DFT results

near-interface oxygen vacancy with H and F added to it in the a-SiO2/a-InGaZnO4 stack (model 2), at a depth of 3.2 Å in amorphous InGaZnO4 from interface 1 by DFT-HSE06 (remark: one site in one model; a nearby site is lower; a lower state of another sort isn't counted; a lower structure may be missing; not checked against measurements) => passivation reaction energy (negative if exothermic) exchanging atoms with H2 molecules and F2 molecules, Fermi level at mid-gap of amorphous InGaZnO4 -5.13 eV, passivation reaction energy (negative if exothermic) from HF (Fermi level at mid-gap of amorphous InGaZnO4) -2.23 eV